First-principles data

| crystal | symmetry | functional | result |
|---|---|---|---|
| tetragonal ZnAuIrHf | I-4m2, No. 119 | DFT (r2SCAN) | zinc 3d occupation number per atom 9.9; Zn 3d-band center vs. E_F (occupied states) -7.99 eV |
| monoclinic Pt4PdB | C2/c, No. 15 | DFT (r2SCAN) | zz component of the Pd electric-field-gradient tensor in its principal axis system 0.68 ×10²¹ V/m²; (V_xx − V_yy)/V_zz at the Pd site 0.77; abs(C_Q) for Pd 10.8 MHz; highest nuclear quadrupole resonance frequency of palladium 2.97 MHz; zz component of the B electric-field-gradient tensor in its principal axis system -0.46 ×10²¹ V/m²; (V_xx − V_yy)/V_zz at the B site 0.08 |